Computed values

Within r²SCAN+rVV10, atomic Cl adsorbed on TiN(111), with a full layer of O in the places of the next N, and H on one O in three (coverage 1.08 per nm²) (remark: an idealized termination; a bond of the surface opens) is found to have a deformation energy of the surface of 2.64 eV, an interaction energy of the deformed adsorbate and surface of -5.46 eV, a nonlocal dispersion term of the adsorption energy of 0.00 eV, a zero-point energy change on adsorption of 0.03 eV and a highest harmonic wavenumber of the adsorbate of 463 cm-1.
NEt3 adsorbed on amorphous SiO2 with 4.1 OH per nm² (intact molecule, surface coverage 0.69 nm^-2) was studied in r²SCAN+rVV10 (remark: one small patch, and a learned potential made the glass; the surface is metastable, as it has a lower form; at best metastable, as a reacted form is lower in r2SCAN+rVV10), where its deformation energy of the surface equals 0.23 eV, its deformation energy of the adsorbate equals 0.04 eV, its interaction energy of the deformed adsorbate and surface equals -1.30 eV and its nonlocal dispersion term of the adsorption energy equals -0.34 eV.
SnEt4 adsorbed on hydroxylated α-Al2O3(0001), with 15.3 bridging OH per nm² (intact molecule, surface coverage 0.73 nm^-2) was studied in r²SCAN+rVV10, where its deformation energy of the surface equals 0.01 eV, its deformation energy of the adsorbate equals 0.07 eV, its interaction energy of the deformed adsorbate and surface equals -0.85 eV and its nonlocal dispersion term of the adsorption energy equals -0.52 eV.
CH2F2 on unpassivated, bare Cu(111) (intact molecule, surface coverage 1.14 nm^-2) was studied in r²SCAN+rVV10, where its deformation energy of the surface equals 0.00 eV, its deformation energy of the adsorbate equals 0.00 eV, its interaction energy of the deformed adsorbate and surface equals -0.27 eV, its nonlocal dispersion term of the adsorption energy equals -0.17 eV, its zero-point energy change on adsorption equals 0.01 eV and its highest harmonic wavenumber of the adsorbate equals 3100 cm-1.